Simulation summary

r2SCAN+rVV10 predicts that hexagonal Gd(OH)S (P63mc) has a density of 5.59 g/cm³, an energy above competing phases of -14 meV/atom and a cohesive energy of 5.39 eV/atom.